{"compound": "additional H adatom on Mo(321) already carrying 10.8 H atoms/nm²", "system": "1.67 nm² surface supercell", "method": "r²SCAN+rVV10//rev-vdW-DF2", "remark": "the same calculation in rev-vdW-DF2 missed its lab check on clean surfaces", "ΔEf (vs. H2(g)) [eV]": -0.50}
{"compound": "amorphous silicon oxycarbide with 9% C and no H (modelled as Si42C10O64)", "system": "reaction Si-O + H2 → Si-H + H-O of one molecule with one Si-O bond, at one 1.67 Å bond picked for a low transition state, with the attacked Si bonded to 4 O, and the leaving O to 2 Si at an angle of 158° to the bond", "method": "r²SCAN+rVV10", "remark": "barely checked against measurements; the glass is a bond-switching model; probably about 0.2 eV too low, to judge by coupled cluster on molecules", "ΔE‡ (relative to the separated gas molecule and glass) [eV]": 1.50, "transition-state energy above the molecule's lowest state beside the bond [eV]": 1.59}
{"compound": "diamond (carbon)", "system": "substitutional sulfur impurity, defect charge +1, spin moment 1 μB, 1×10²⁰ defects per cm³, phonon-electron scattering not included", "method": "HSE06 (partly with r²SCAN force constants) + T-matrix and Boltzmann transport", "remark": "the same calculation in r2SCAN missed its lab check on dopants that give free carriers; leaves out scattering by the defect's spin or reorientation; from a small supercell, whose images affect the defect strongly; the force constants are rough", "lattice thermal conductivity κL at 200 K [W m⁻¹ K⁻¹]": 1250, "lattice thermal conductivity κL at 400 K [W m⁻¹ K⁻¹]": 524, "lattice thermal conductivity κL at 600 K [W m⁻¹ K⁻¹]": 437}
{"compound": "Al,Si-codoped t-Hf0.5Zr0.5O2 (P42/nmc) with 12.5% Al and 6.25% Si on the cation sublattice and 3.12% of O sites vacant for charge compensation", "system": "σ = 0, single SQS configuration, Hf13Zr13Al4Si2O62", "method": "r²SCAN+rVV10", "remark": "the tetragonal cell is distorted, and is tetragonal only on average", "average Bader charge per Al atom [e]": 2.59, "average Bader charge per Hf atom [e]": 2.73, "average Bader charge per Zr atom [e]": 2.69, "average Bader charge per Si atom [e]": 3.30, "average Bader charge per O atom [e]": -1.41}